First-principles data

| compound | system | functional | remark | thermodynamically stable charge state with E_F at the valence band maximum of amorphous Si3N4 [e] | equilibrium charge state at E_F = E_C in a-Si3N4 [e] |
|---|---|---|---|---|---|
| regular N atom (as a self-trapping site) near the interface of SiO2 on Si3N4 | 3.1 Å into the amorphous Si3N4 from interface 1, at a site bonded to 3 Si | HSE06 | one site in one model; shallow levels aren't counted | 0.00 | -2 |